{"compound": "TiSn2Se6", "space_group": "P-3m1, no. 164", "system": "phosphorus replacing selenium (site 3 of 3), 1 out of 24", "method": "r2SCAN+D3(BJ)", "lattice parameter a [Å]": 3.730, "lattice parameter c [Å]": 18.56, "mean dopant-site bond length (CN = 3) [Å]": 2.602, "per-atom volume change ΔV/V0 [%]": -0.572}
{"compound": "WP2 (0 1 0)", "space_group": "Cmc21, no. 36", "system": "film thickness 22.3 Å", "method": "GGA-PBEsol", "average nearest-neighbor distance [Å]": 2.273, "film thickness measured between the outermost atomic centers [Å]": 21.31, "shortest interatomic contact [Å]": 2.150}
{"compound": "Sr2ZrSnO6", "space_group": "I4/m, no. 87", "method": "r²SCAN", "volume [Å^3/atom]": 13.6}
{"compound": "3C-SiC", "space_group": "F-43m", "system": "B substituting for C, 1 in 16", "method": "PW91", "remark": "doubtful: it includes the strain energy of another functional's geometry", "substitution energy [eV]": 2.19}